Simulation summary

We ran DFT-PBE on the (11-20) surface of TaMoCN (P3m1) (4.4 Å film) and found that its specific surface energy is 2.73 J m-2.
We ran DFT-r2SCAN on a (110)-oriented L21 AlCo<sub>2</sub>V surface (8.0 Å slab) (remark: doubtful: it includes the strain energy of another functional's geometry) and found that its specific surface energy is 2.69 J m-2.